Computed values

1. Si3CSn2 (I-4m2): GGA-PBEsol D_calc 4.600 g/cm³, nearest-neighbor distance averaged over all atoms 2.287 Å, cell length a 3.756 Å, c-axis length 17.08 Å, mean separation ⟨d⟩ between carbon and its 4 closest neighbors 2.063 Å
2. BiPd4As2PBr4 (P1), 1 + 1 superlattice: GGA-PBE D_calc 6.526 g/cm³, nearest-neighbor distance averaged over all atoms 2.446 Å, cell length a 6.015 Å, unit-cell parameter b 6.778 Å, c-axis length 7.088 Å, mean separation ⟨d⟩ between phosphorus and its 4 closest neighbors 2.344 Å